Crystal & Space group & System & Theory & Remark & Result \\
\hline
AgCu$_{2}$AsTe$_{4}$ & I$\bar{4}$2m & - & r²SCAN+rVV10 & - & cutoff MFP giving half of the total lattice thermal conductivity at 300 K by the BTE with the r2SCAN meta-GGA 35.7 nm; r2SCAN BTE 4ph share of heat-carrying phonon scattering at T = 300 K 21.3 % \\
HfGeSe & P4/nmm & gap: HSE06, wavelength: 365, period: 100, width: 30, height: 225 & r²SCAN, with independent particles & - & film refractive index at 365 nm 3.57; 365 nm k value of the film 2.02 \\
GaTaO$_{4}$ & I4$_{1}$md & treated as non-magnetic & r2SCAN meta-GGA & - & D$_{calc}$ 8.03 g/cm³; cohesion energy 6.34 eV/atom \\
PrLuO$_{3}$ perovskite & - & - & Boltzmann equation in r²SCAN & - & off-diagonal fraction κ$_{OD}$/κ$_{L}$ at 300 K (BTE, r2SCAN) 18.05 %; ratio of maximum to minimum directional lattice thermal conductivity at 300 K from the Boltzmann transport equation with the r2SCAN functional 1.10; minimum principal component of κ$_{ph}$(300 K) from the BTE at the r²SCAN level 2.49 W/mK; average phonon linewidth-to-frequency ratio at 300 K from the Boltzmann transport equation with r2SCAN 4.82 %; κ$_{l}$,avg (300 K, phonon BTE, r2SCAN) 2.65 W/mK; isotropically averaged lattice contribution to the thermal conductivity for a crystallite size of 20 nm at 300 K (DFT, r2SCAN) 1.45 W/mK \\
MgIn$_{2}$GeN$_{4}$ & Pmn2$_{1}$ & - & G0W0 with the Wannier-Mott model (from r²SCAN) & with the binding by the Wannier-Mott model & theoretical E$_{g}$^opt (G0W0+BSE) 2.31 eV; lowest direct exciton energy (G0W0+BSE) 2.31 eV \\
BaZnF$_{4}$ & Cmc2$_{1}$ & - & HSE06 hybrid DFT & - & theoretical smallest valence-to-conduction band separation at the same k-point 7.16 eV; theoretical E$_{g}$ (with SOC) 7.16 eV \\
LiRa$_{3}$Ti$_{5}$Ta$_{3}$O$_{21}$ & Cmc2$_{1}$ & - & r2SCAN meta-GGA & - & total magnetic moment per atom 0.00 μ_B/atom \\
Sr$_{6}$MgZr(BO$_{3}$)$_{6}$ & R$\bar{3}$ & (3$\bar{2}$$\bar{1}$2) slab & r2SCAN meta-GGA & - & surface energy 0.85 J/m^2 \\
Mo$_{5}$Cr$_{11}$ & Pm & - & r²SCAN+rVV10 & - & total magnetic moment per atom 0.01 μ_B/atom \\
BaBiO3 & Pm-3m & wavelength: 633, thickness: 10 & PBEsol, from the optical spectrum & - & plasma frequency ω$_{p}$ of the free electrons 4.01 eV \\
Sr$_{3}$MgGeN$_{4}$ & Pnna & - & r2SCAN meta-GGA & - & a-axis lattice thermal conductivity at 300 K (r2SCAN, phonon BTE) 3.99 W/mK; κ$_{L}$ along b at 300 K (r2SCAN, phonon BTE) 4.06 W/mK; κ$_{L}$,c(300 K) from DFT (r2SCAN) + phonon BTE 3.16 W/mK; cutoff MFP giving half of the total lattice thermal conductivity at 300 K by the BTE with the r2SCAN meta-GGA 41.2 nm; average LTC at 300 K excluding isotope scattering, from r2SCAN Boltzmann transport calculations 3.82 W/mK; r2SCAN BTE 4ph share of heat-carrying phonon scattering at T = 300 K 4.0 % \\
CaPo & Fm-3m & - & HSE06 hybrid DFT & - & total magnetic moment per atom 0.00 μ_B/atom \\
spinel ZnSc$_{2}$Se$_{4}$ & - & carriers: electrons, level: amset, length: 16, thickness: 5, oxide: 1, gates: 2, supply: 0.7, off: -8 & r2SCAN meta-GGA & - & electron mobility along the channel 153 cm² V⁻¹ s⁻¹; Fröhlich scattering rate of electrons in the channel 44.5 per ps \\
Fe$_{6}$Co & R$\bar{3}$m & (10$\bar{1}$4) slab & r2SCAN meta-GGA & - & surface energy 2.72 J/m^2 \\
TlMo$_{6}$O$_{17}$ & P$\bar{3}$m1 & - & r2SCAN meta-GGA & - & plasma frequency along the a axis 2.91 eV; b-axis plasma frequency 2.91 eV; plasma frequency ω$_{p}$ along c 0.03 eV \\
KZnSb & P6$_{3}$/mmc & - & HSE06 hybrid DFT & - & theoretical smallest valence-to-conduction band separation at the same k-point 1.33 eV \\